DFT results

Formula & Space group & Case & Theory & Lowest optical-branch frequency at the BZ center (negative for an imaginary mode) [1/cm] \\
\hline
trigonal NiAl₂ & No. 164 & -1.6% uniaxial strain along [0001] & GGA-PBEsol & 179.2 \\